Simulation summary

According to DFT (r2SCAN), VFeIr$_{6}$ (P4/mmm) (remark: metallic, and in good metals electrons carry most of the heat) has a bulk modulus divided by modulus of rigidity of 1.68, a P-wave velocity V$_{P}$ of 5.55 km s⁻¹, a v$_{t}$ of 3.20 km s⁻¹, an average elastic wave velocity v$_{m}$ of 3.55 km s⁻¹, a Debye temperature of 441 K and a minimum lattice thermal conductivity of 1.2 W m-1 K-1.

According to DFT (r2SCAN), CrNi2Ir2 (Immm) has an atomic volume of 12.5 Å³/atom.